First-principles data

N2 adsorbed on hydroxylated monoclinic HfO2(-111), with 2.3 terminal OH and 2.3 bridging OH per nm², coverage 0.76 per nm², intact by r²SCAN+rVV10 → shortest interfacial N-Hf bond, adsorbate N to substrate Hf 2.56 Å, largest Δr(N–N) upon adsorption -0.001 Å